GeSb4Se7 (space group P-3m1), +1.5% uniaxial strain along [1-100] by r2SCAN+rVV10 => calculated Eg^dir 0.181 eV
MnCo2Ni9 (space group P4/mmm) by PET-OMat-S (machine-learned potential) => elastic tensor component C44 130.2 GPa, ν_VRH 0.285, isotropic aggregate VP 5.896 km s⁻¹, polycrystalline shear wave velocity 3.231 km s⁻¹, Debye temperature derived from elastic moduli 482.6 K
Sr2IrRhZn4 (space group Amm2) by GGA-PBEsol => D(E) averaged from about 0.2 eV below to about 0.2 eV above EF 0.518 states/eV per atom
YCd2Ga2 (space group I4/mmm) by GGA-PBEsol => D(E) averaged from about 0.2 eV below to about 0.2 eV above EF 0.233 states/eV per atom
KHF2 (space group R-3m) by LC-ωPBE => calculated Eg^dir 14.22 eV
Cs2LaYO4 (space group P2/m) by SevenNet-0+D3(BJ) (machine-learned potential) (remark: without LO-TO splitting) => ω_max(Γ) 449 cm⁻¹
NaLiZnTe2 (space group P3m1), +3% biaxial strain in the (0001) plane, other dimensions held by GLLB-SC => electron effective mass 0.14 m0
C4H6N4O3S2 (space group P-1) by r2SCAN+D4 => formation energy from the elements -0.34 eV per atom
V4CrRu3 (space group P4/mmm) by PET-OMat-S (machine-learned potential) (remark: without LO-TO splitting) => ω_max(Γ) 317 cm⁻¹
monoclinic AgSbS2 (space group C2/c), +2.4% biaxial strain in the (100) plane, other dimensions held by GGA-PBEsol => calculated Eg^dir 1.261 eV; vs experimental value: unstrained AgSbS2 (miargyrite, C2/c): band gap = 1.7 eV
In2GaAlN4 (space group P3m1) by GGA-PBEsol => B0 158 GPa
CuInSn6 (space group R-3), -2.4% uniaxial strain along [1-100] by r2SCAN+SOC (remark: doubtful) => D(E) averaged from about 0.2 eV below to about 0.2 eV above EF 0.378 states/eV per atom
HgBr2 (space group Cmc21), at 1.5 GPa by SevenNet-l3i5+D3(BJ) (machine-learned potential) => minimum optical phonon frequency ω_min at the Γ point (imaginary modes negative) 19.05 cm⁻¹
Mn5B2 (space group C2/c), +2% uniaxial strain along [010] by HSE12s (remark: doubtful: the result may owe much to the strain of another method's geometry) => D(E) averaged from about 0.4 eV below to about 0.4 eV above EF 0.326 states/eV per atom, spin polarisation in the vicinity of the Fermi level -30.94 %, largest local spin magnetic moment μ_spin 3.427 μB
Pt2Al3 (space group P-3m1) by GGA-PBEsol => elastic tensor component C33 312.7 GPa, elastic tensor component C44 84.87 GPa, ν_VRH 0.288, isotropic aggregate VP 5.295 km s⁻¹, polycrystalline shear wave velocity 2.886 km s⁻¹, Debye temperature derived from elastic moduli 381.5 K
CsUO3Br (space group P21/m), +3% uniaxial strain along [010], other dimensions held by GGA-PBEsol => strain energy 5.699 meV/atom, uniaxial normal stress (compression negative) 2.479 GPa
Co7Ir (space group P-6m2) by vdW-DF-cx => D(E) averaged from about 0.2 eV below to about 0.2 eV above EF 1.194 states/eV per atom, spin polarisation in the vicinity of the Fermi level -14.26 %, largest local spin magnetic moment μ_spin 1.720 μB
TaTi (space group P4/nmm), -1.5% biaxial strain in the (100) plane by GGA-PBEsol => volume 16.9 Å3/atom
Ca2MgPd4Ga3 (space group P-4m2) by GGA-PBEsol => B0 91 GPa
Zr2Pd2InP (space group I-42d), +2.25% biaxial strain in the (100) plane, other dimensions held by r²SCAN => average nearest-neighbour interatomic distance 2.690 Å, shortest bond length from Pd to its first coordination sphere 2.656 Å, largest Pd–ligand distance in the first coordination shell 2.798 Å
pyrochlore Y2Mo2O7, at 15 GPa by GGA-PBEsol => magnetization M 0.36 μ_B/atom
tetragonal perovskite KMnF3 (space group I4/mcm), +3% uniaxial strain along [001], other dimensions held by PBEsol+U (remark: not the ground state) => magnetization M 1.00 μ_B/atom
AgCuAuI2Br2 (space group Ama2) by r2SCAN-L (remark: doubtful: it includes the strain energy of another functional's geometry) => energy per atom referenced to the C2 atomic arrangement 14.14 meV/atom
Y2NiPdSn (space group Imm2) by r²SCAN => formation energy from the elements -0.79 eV per atom